Simulation summary

## half-Heusler BiCuMg [F4̄3m, No. 216], (100)-oriented surface
DFT (PBEsol) results
work function: 4.09 eV

## YNi5 [P6/mmm], (21-31) surface
r2SCAN meta-GGA results
work function: 4.09 eV

## Ti₃PbN₂ [P6₃/mmc, No. 194], (0001)-oriented surface
r2SCAN meta-GGA results
work function: 4.81 eV

## W₄Ta₅ [I4/mmm, No. 139], (310)-oriented surface
r2SCAN+rVV10 results
work function: 4.07 eV

## Co₆Fe₅Mn [Immm, No. 71], (100)-oriented surface
r2SCAN meta-GGA results
work function: 4.90 eV

## Ti5TaC6 [C2/m], (10-1) surface
r2SCAN meta-GGA results
work function: 4.18 eV

## Y₃Sb₂Te [P3̄m1, No. 164], (101̄2)-oriented surface
r2SCAN meta-GGA results
work function: 3.23 eV

## Zr₆ON₂ [Pnnm, No. 58], (013)-oriented surface
r2SCAN meta-GGA results
work function: 3.40 eV